DFT results

We ran GGA-PBEsol on orthorhombic CuSn2 intermetallic in Pnnm, #58 and found that its density of states within about 0.2 eV of the Fermi level is 0.380 states/eV per atom, its Drude plasma energy (mean over directions) is 6.900 eV and its resistivity times mean free path, ρλ (mean over directions) is 11.50 10⁻¹⁶ Ω m².
We ran PET-OMAD-S (machine-learned potential) on orthorhombic Ba3SiO in Imma, #74 and found that its volume is 29.7 Å³/atom.
We ran BEEF-vdW on monoclinic lutetium tantalum selenide (LuTaSe4) in P2/c, #13 and found that its bulk modulus is 58 GPa.
We ran MACE-MPA-0 (machine-learned potential) on monoclinic GaIn3P3Sb in Cm, #8 and found that its volume is 27.2 Å³/atom.
We ran MS0 on trigonal Hg3Mg3S4Te2 in P3m1, #156 and found that its formation energy is -0.65 eV/atom.
We ran rev-vdW-DF2 on rhombohedral sodium scandium indium chloride (NaScIn2Cl6) in R3, #146 (remark: doubtful) and found that its volume is 26.7 Å³/atom.
When trigonal magnesium zinc phosphide (Mg2ZnP2) in P3m1, #156 is calculated with GGA-PBEsol, the volume is 18.0 Å³/atom.
When tetragonal hafnium titanium niobium nitride (HfTiNbN3) in I4mm, #107 is calculated with GGA-PBEsol (remark: doubtful: it relaxed to a cell whose proportions differ from the given one's by over 8%), the density of states within about 0.4 eV of the Fermi level is 0.409 states/eV per atom and the highest zone-centre vibration of the computed cell is 641.1 cm⁻¹.
When SiGeO4 in P1 (+0.5% biaxial strain in the (100) plane) is calculated with r²SCAN, the lowest optical phonon at the zone centre (negative if imaginary) is 64.21 cm⁻¹, the mean electronic relative permittivity is 2.627 and the long-wavelength refractive index (mean over directions) is 1.621.
We ran LDA on cubic TiOs2Sn intermetallic in Fm-3m, #225 and found that its density of states within about 0.2 eV of the Fermi level is 0.069 states/eV per atom, its shear modulus (Hill average) is 126.1 GPa, its Young's modulus (Hill average) is 327.7 GPa, its elastic constant C11 is 431.7 GPa, its elastic constant C12 is 191.9 GPa and its elastic constant C44 is 130.5 GPa.
We ran LDA on NbNiPt in C2/c (+3% biaxial strain in the (001) plane) and found that its density of states within about 0.2 eV of the Fermi level is 0.725 states/eV per atom.
When tetragonal ZrPtCu2 intermetallic in P4/mmm, #123 is calculated with BLYP, the density of states within about 0.2 eV of the Fermi level is 1.157 states/eV per atom.